r2SCAN predicts that Ga6As3Sb2Bi (C2/m) (constrained to the Sc6As3Sb2Bi lattice) has a N(E) within ~0.4 eV of EF of 0.475 states/eV per atom.
PBEsol gives HfW2N3 (P21/m) a N(E) within ~0.4 eV of EF of 0.288 states/eV per atom, a shear modulus (VRH average) of 155.7 GPa, a Hill-averaged Young's modulus of 404.1 GPa, a νH of 0.297, a polycrystalline longitudinal sound velocity of 5.882 km s⁻¹ and a vt (polycrystal) of 3.158 km s⁻¹.